A 2D slab of VHfSe$_4$ (P2/m) (1L nanosheet) was studied in PBE+D3(BJ), where its cleavage energy equals 0.53 J/m².
Within r2SCAN meta-GGA, the Ti$_\text{Al}$ defect (6-fold site) in Al$_2$GaInSb$_4$ (P222) (1 out of 8) is found to have a lattice constant a of 3.183 Å, a lattice constant b of 7.835 Å, a lattice constant c of 7.943 Å, a mean distance from the doped site to its 6 nearest neighbours of 2.896 Å and a change in volume per atom of 0.801 %.
Within DFT-LDA, the I$_\text{Te}$ defect (site 2 of 6) in InSb$_3$Te$_6$ (R3m) (1 out of 24) (remark: doubtful: it includes the strain energy of another functional's geometry) is found to have a substitution energy of -0.46 eV.
Within DFT (PBEsol), β-cristobalite SiO$_2$(110) (I$\bar{4}$2d) (10.6 Å thick) is found to have an electron affinity of 4.41 eV. Experiment gives SiO2 (amorphous) an electron affinity of 0.9 eV (298 K).
Within DFT (PBEsol), Sb substituting for Zn in MgCd2ZnS4 (P3m1) (1 in 4) (remark: doubtful: the moment doesn't fit the electron count, so bands are partly filled on this k-mesh) is found to have a net spin moment of the cell of 0.890 μB and a largest spin moment on one atom of 0.226 μB.
Mg$_4$PBr$_5$(10$\bar{1}$0) (P$\bar{6}$2m) (20.4 Å thick) was studied in revPBE+D3(BJ), where its electron affinity equals 3.42 eV.
Ga$_3$Al$_3$As$_3$Bi$_2$Sb(010) (Cm) (19.2 Å thick) was studied in DFT-LDA, where its ionization potential equals 4.48 eV.
The (110) surface of CrTaO4 (I41md) (4.7 Å film) was studied in DFT (PBEsol), where its mean distance to the nearest neighbour equals 1.869 Å, its distance between the film's outermost nuclei equals 4.264 Å and its shortest distance between two atoms equals 1.857 Å.
The neutral V$_\text{Sn}$ defect in NiAs-type CuSn (32-atom supercell, Cu-rich conditions) was studied in DFT-LDA, where its formation energy equals 1.80 eV.
Within DFT (PBEsol), a neutral Ga interstitial in InGaN2 (Cm) (36-atom cell) is found to have a computed gap between filled and empty levels of 0.000 eV.
Y2TaNbO8 (P-1) was studied in DFT (PBEsol) (remark: doubtful: the cell and its end members may not have kept one structure), where its energy of mixing from YNbO4 and YTaO4 in the P21/c structure equals 0.113 meV/atom.
Hf$_2$CN(10$\bar{1}$0) (P$\bar{3}$m1) (8.2 Å thick) was studied in r2SCAN meta-GGA, where its work function equals 3.49 eV.
Within AM05, Zr$_4$CN$_3$(11$\bar{2}$0) (R$\bar{3}$m) (8.2 Å thick) is found to have a computed band gap of 0.00 eV.
Within DFT (PBE), Co$_6$TiSi$_3$Ge$_3$ (P3m1) is found to have a density of states within about 0.4 eV of the Fermi level of 0.751 states/eV per atom, a spin polarisation near the Fermi level of -0.97 %, a largest spin moment on one atom of 0.156 μB and an energy of mixing from TiCo6Ge6 and TiCo6Si6 in the P6/mmm structure of 19.95 meV/atom.
The neutral As$_\text{i}$ defect in Al$_5$GaP$_2$As$_4$ (Cm) (calculated in a cell of 36 atoms) was studied in DFT (PBE), where its largest shift of a host atom equals 1.091 Å.
A (001)-oriented film of PbSe (~9 Å thick, outermost Pb replaced by Ba) was studied in WC, where its ionization potential equals 3.67 eV.